## CoRuNi3Si10 in Imm2
r²SCAN results
D(E) averaged from about 0.4 eV below to about 0.4 eV above E_F: 0.206 states/eV per atom
enthalpy of mixing ΔH_mix from the Immm end members Co₂Ni₃Si₁₀ and Ru₂Ni₃Si₁₀: 0.464 meV atom⁻¹

## cubic Laves phase ScAl₂, neutral vacant Al site (Vac_Al), 24 atoms/cell
revTPSS results
remark: doubtful
D(E) averaged from about 0.4 eV below to about 0.4 eV above E_F: 0.692 states/eV per atom

## TaNb in Pm3̄m
WC results
D(E) averaged from about 0.4 eV below to about 0.4 eV above E_F: 1.376 states/eV per atom

## RhCo₂ in P6̄m2
WC results
D(E) averaged from about 0.4 eV below to about 0.4 eV above E_F: 1.157 states/eV per atom
spin polarisation of the electronic states near the Fermi level: -26.40 %
highest spin magnetic moment among all atomic sites: 1.942 Bohr magnetons

## TaNbSi2C4 in P3m1, Bi substituting for Si (site 1 of 2), 1 in 8
PBE results
D(E) averaged from about 0.4 eV below to about 0.4 eV above E_F: 0.356 states/eV per atom

## Re₂Mo₂S₃Se₂Te₃ in Cm
PBE+D3(BJ) results
D(E) averaged from about 0.4 eV below to about 0.4 eV above E_F: 0.414 states/eV per atom
enthalpy of mixing ΔH_mix from the Cm end members Mo₄S₃Se₂Te₃ and Re₄S₃Se₂Te₃: 21.99 meV atom⁻¹

## NiTi2 in Fm-3m, Pt substituting for Ni, 1 in 8
SCAN results
D(E) averaged from about 0.4 eV below to about 0.4 eV above E_F: 1.180 states/eV per atom
spin polarisation of the electronic states near the Fermi level: 22.98 %
net spin magnetization integrated over the cell: 9.464 Bohr magnetons
highest spin magnetic moment among all atomic sites: 0.617 Bohr magnetons

## NiFe in P6̄m2, neutral vacant Fe site (Vac_Fe), 36 atoms/cell
rSCAN results
D(E) averaged from about 0.4 eV below to about 0.4 eV above E_F: 0.827 states/eV per atom
spin polarisation of the electronic states near the Fermi level: -67.23 %
net spin magnetization integrated over the cell: 58.28 Bohr magnetons
highest spin magnetic moment among all atomic sites: 2.834 Bohr magnetons

## Si₂GeSn in P3m1
PBE results
D(E) averaged from about 0.4 eV below to about 0.4 eV above E_F: 0.067 states/eV per atom

## In₃B₂AlSb₆ in P2
r²SCAN results
D(E) averaged from about 0.4 eV below to about 0.4 eV above E_F: 0.057 states/eV per atom

## Sn2Si2CGe3 in Pm
RPBE results
D(E) averaged from about 0.4 eV below to about 0.4 eV above E_F: 0.082 states/eV per atom

## Hf₂CO in R3̄m, C-site N (N_C), x_N = 14.3%
LDA results
D(E) averaged from about 0.4 eV below to about 0.4 eV above E_F: 0.276 states/eV per atom

## LiAg₃ in Fmmm
WC results
D(E) averaged from about 0.4 eV below to about 0.4 eV above E_F: 0.279 states/eV per atom

## TiReSi in P-62m
r²SCAN+D3(BJ)-ATM results
D(E) averaged from about 0.4 eV below to about 0.4 eV above E_F: 0.241 states/eV per atom

## anti-rutile dititanium nitride, neutral vacant Ti site (Vac_Ti), 24 atoms/cell
TPSS results
D(E) averaged from about 0.4 eV below to about 0.4 eV above E_F: 0.616 states/eV per atom

## PtPdSi₂ in Pmn2₁, neutral O at an interstitial site (Oᵢ), 32 atoms/cell
PBE results
D(E) averaged from about 0.4 eV below to about 0.4 eV above E_F: 0.247 states/eV per atom

## cubic triniobium tin, Sn-site Al (Al_Sn), substituted fraction x = 1/8
PBEsol results
D(E) averaged from about 0.4 eV below to about 0.4 eV above E_F: 1.167 states/eV per atom

## TiMo₃S₈ in P6̄m2, Mo-site Nb (Nb_Mo) (site 2 of 2), x_Nb = 16.7%
PBEsol results
D(E) averaged from about 0.4 eV below to about 0.4 eV above E_F: 0.235 states/eV per atom

## 1T-titanium diselenide in P3̄m1
PBE+D2 results
D(E) averaged from about 0.4 eV below to about 0.4 eV above E_F: 0.322 states/eV per atom

## CoNi3Al4 in Im-3m
PBE results
D(E) averaged from about 0.4 eV below to about 0.4 eV above E_F: 0.481 states/eV per atom
spin polarisation of the electronic states near the Fermi level: -13.46 %
highest spin magnetic moment among all atomic sites: 0.809 Bohr magnetons

## WTi₂VO₈ in Cmm2, neutral vacant Ti site (Va_Ti) (site 1 of 2), 24 atoms/cell
r²SCAN results
D(E) averaged from about 0.4 eV below to about 0.4 eV above E_F: 0.164 states/eV per atom
spin polarisation of the electronic states near the Fermi level: 60.00 %
net spin magnetization integrated over the cell: 1.996 Bohr magnetons
highest spin magnetic moment among all atomic sites: 1.251 Bohr magnetons

## orthorhombic NiGe in Pnma, (010) surface, 3.5 Å film
PBE results
D(E) averaged from about 0.4 eV below to about 0.4 eV above E_F: 0.666 states/eV per atom

## IrTe2 in C2/m
LDA results
D(E) averaged from about 0.4 eV below to about 0.4 eV above E_F: 0.279 states/eV per atom

## B2 PdMn in Pm-3m
PBE results
D(E) averaged from about 0.4 eV below to about 0.4 eV above E_F: 0.587 states/eV per atom
highest spin magnetic moment among all atomic sites: 3.896 Bohr magnetons
expt.: PdMn (CuAuI type, P4/mmm): ordered moment 4.4 μB (for Mn, 298 K, neutron diffraction)

## PtSeTe in P3̄m1
LDA results
D(E) averaged from about 0.4 eV below to about 0.4 eV above E_F: 0.384 states/eV per atom

## Ti₄CSe in F222
SCAN results
D(E) averaged from about 0.4 eV below to about 0.4 eV above E_F: 0.793 states/eV per atom

## α-bismuth, neutral H at an interstitial site (Hᵢ), 32 atoms/cell
PBE results
D(E) averaged from about 0.4 eV below to about 0.4 eV above E_F: 0.271 states/eV per atom

## ZrTiVN₃ in P3̄m1
PBEsol results
D(E) averaged from about 0.4 eV below to about 0.4 eV above E_F: 0.542 states/eV per atom

## MgCePd in P6̄2m, Pd-site In (In_Pd) (9-fold site), substituted fraction x = 1/9
PBEsol results
D(E) averaged from about 0.4 eV below to about 0.4 eV above E_F: 3.188 states/eV per atom
spin polarisation of the electronic states near the Fermi level: 48.36 %
net spin magnetization integrated over the cell: 6.996 Bohr magnetons
highest spin magnetic moment among all atomic sites: 0.681 Bohr magnetons

## TaMo3N4 in P-6m2, C substituting for N (next to 3 Mo and 3 Ta), 25% C
r²SCAN results
D(E) averaged from about 0.4 eV below to about 0.4 eV above E_F: 0.337 states/eV per atom

## HfNbO₄ in P4̄m2, neutral vacant Nb site (Vac_Nb), 24 atoms/cell
PBE results
D(E) averaged from about 0.4 eV below to about 0.4 eV above E_F: 0.252 states/eV per atom

## SrAg₂Si₂ in I4/mmm
PBEsol results
D(E) averaged from about 0.4 eV below to about 0.4 eV above E_F: 0.301 states/eV per atom